{"compound": "MgC2", "space_group": "P42/mnm", "system": "(110) surface, 13.9 Å film", "method": "r2SCAN meta-GGA", "E_vac − E_VBM [eV]": 6.6}